First-principles data

B2 LuMg in Pm-3m, r2SCAN structure by r2SCAN => ρ₀λ product (constant mean free path approximation) 11.0 ×10⁻¹⁶ Ω m²
PdZr in Cmcm, no. 63, r2SCAN structure, axes a < c < b by LAK (remark: the lattice has imaginary phonons at 295 K in one or more functionals) => (ρ₀λ)_a, constant mean free path 14.9 ×10⁻¹⁶ Ω m², ρλ along the b axis at constant λ 18.4 ×10⁻¹⁶ Ω m², c-axis ρ₀λ figure of merit in the constant-mean-free-path approximation 21.7 ×10⁻¹⁶ Ω m², ρ_0λ from the directionally averaged conductivity in the constant-mean-free-path approximation 17.9 ×10⁻¹⁶ Ω m²